Task: estimate the TM result for the (010) surface of Ag2GeSTe2 (space group Cmc21) (7.3 Å film) (remark: doubtful: it includes the strain energy of another functional's geometry).
Answer: surface energy 0.1 J/m²

Task: estimate the PET-OMat-S (machine-learned potential) result for a (100) slab of Co2Pt2Ni3 (space group C2/m) (film thickness 8.0 Å).
Answer: surface energy 2.4 J/m²

Task: estimate the DFT-PBEsol result for a (001) slab of CaPd2Sb (space group Pnma) (film thickness 9.1 Å).
Answer: surface energy 1.1 J/m²

Q: What does PET-MAD-S 1.6 (machine-learned potential) give for a (100) slab of HfPd2Si2 (space group I4/mmm) (film thickness 3.9 Å)?
A: The surface energy is 1.8 J/m².

Q: What does DFT-PBEsol give for a (100) slab of BaFeSi3 (space group I4mm) (film thickness 10.6 Å)?
A: The surface energy is 0.9 J/m².

Q: What does AM05 give for a (10-11) slab of alpha-quartz germania (space group P3121) (film thickness 10.3 Å) (remark: doubtful: it includes the strain energy of another functional's geometry)?
A: The surface energy is 1.2 J/m².

Q: What does PET-MAD-S 1.6 (machine-learned potential) give for a (110) slab of KBaSb (space group F-43m) (film thickness 11.5 Å)?
A: The surface energy is 0.4 J/m².

Q: What does DFT-PBEsol give for a (110) slab of Ca2Cr3O8 (space group C2/m) (film thickness 15.3 Å)?
A: The surface energy is 0.8 J/m².